DFT results

At the HISS level, substitutional Rh (Rh(C)) in cubic diamond (carbon) (total magnetization (μB): 1 for q = 0, 0 for q = -1) (remark: the spin is unsure; other motions may carry the capture; the carrier changes its orbital on the way; such barriers missed their lab check, and real ones can be far lower) shows a Marcus capture barrier (electron capture at charge 0) of 0.89 eV.

At the HSE06 level, the Mg-Mg pair (Mg(Si)–Mg(Si)) in β-silicon nitride (ground-state configuration in each charge state) (remark: the pair may not be bound; the supercell may bias an open shell's anisotropy; not checked against measurements) shows a transition level above the valence band top at a hydrostatic volume change of -1.5% (-2/-3) of 2.470 eV, a transition level above the valence band top at a hydrostatic volume change of +1.5% (-2/-3) of 2.240 eV, a transition level above the valence band top at -2% biaxial strain in the (001) plane (-2/-3) of 2.397 eV, a transition level above the valence band top at +2% biaxial strain in the (001) plane (-2/-3) of 2.379 eV, a transition level above the valence band top at -1% strain under uniaxial stress along [100] in the most favourable orientation (-2/-3) of 2.353 eV and a transition level above the valence band top at +1% strain under uniaxial stress along [100] in the most favourable orientation (-2/-3) of 2.340 eV.